Computed values

calcium niobium oxide (CaNbO3) (space group Pnma, no. 62), T/K = 300 by r2SCAN meta-GGA -> frequency ω at which the normalized cumulative κ_L reaches 50% 87 cm^-1, frequency ω at which the normalized cumulative κ_L reaches 90% 257 cm^-1
Sr2AlO3F (space group P4/nmm) by r2SCAN meta-GGA -> strongest infrared line wavenumber 428 cm^-1, I_IR of the strongest band 1584 km/mol, sum of IR intensities 3949 km/mol, highest polar LO phonon frequency 743 cm^-1